Computed values

Within DFT-r2SCAN, phosphorus replacing oxygen (PO) in corundum (Al$_{2}$O$_{3}$) (defect charge of -1) is found to have a P-Al bond length (2 nearest Al atoms) of 2.08 Å, a P–Al stretching force constant for the 2 nearest Al neighbors of 20.1 eV/Å², a d(P–Al) for the 3rd–4th nearest Al atoms of 2.16 Å and a P–Al stretching force constant for the 3rd to 4th nearest Al atoms of 14.5 eV/Å².